{"compound": "the gas-phase dissociative ionization e⁻ + AlH2(CF3) → AlH2 + CF3⁺ + 2 e⁻", "method": "B2GP-PLYP-D3(BJ)//ωB97X-D3(BJ)", "remark": "not checked against measurements", "thermochemical threshold energy at 0 K [eV]": 12.40}
{"compound": "hydroxylated α-Al2O3(0001), with 15.3 bridging OH per nm²", "system": "reaction O-H* + O-Co(C5H5)* → (O)2Co* + CpH (later ligand exchange; following O-H* + CoCp2 → O-Co(C5H5)* + CpH; the grafted Co is bonded to one O and two OH of the surface), 1.37 nm² cell", "method": "rev-vdW-DF2//r2SCAN+rVV10", "remark": "not checked against measurements; its electronic state is in doubt; the initial surface has a lower form; the reference surface isn't in its lowest form; the surface rearranged as it relaxed", "reaction energy (to the separated products) [eV]": 2.59, "reaction energy (to the separated products, at the best site found) [eV]": 2.06, "reaction energy (to the adsorbed products, before desorption) [eV]": 0.96}